| Crystal | System | Functional | Remark | Free-surface segregation energy of an interstitial solute in bulk ruthenium (Ru), solute at its post-cleavage position without relocation (negative if favourable) [eV] |
|---|---|---|---|---|
| C at the (11-24)[1-100] symmetric tilt grain boundary in hcp Ru | one solute atom per 0.65 nm² | r²SCAN | not checked against measurements; the host has moments that may be an artifact | -1.68 |